Simulation summary

formula & theory & remark & energy at the lower step edge relative to the terrace [eV] \\
\hline
isolated Al adatom at the B-type step (triangular microfacet) on Cu(111) & r2SCAN+rVV10 & the adatom is metastable, as it's lower once it enters or rearranges the surface & -0.885 \\